Computed values

crystal & system & method & remark & core-level N 1s binding energy (from the vacuum level of the adsorbate-free surface, calibrated to one measured line) [eV] \\
\hline
SiO$_2$ (amorphous, 4.1 surface OH per nm²) & N atom (bonded to 2 C and Hf; one of 3 alike) of intact adsorbed Hf(NEtMe)4, adsorption density 0.69 nm⁻² & r2SCAN ΔSCF on r2SCAN+rVV10 geometries & its lab check passed, but had no case like this; one small patch, and a learned potential made the glass; the surface is metastable, as it has a lower form; at best metastable, as a reacted form is lower & 403.01 \\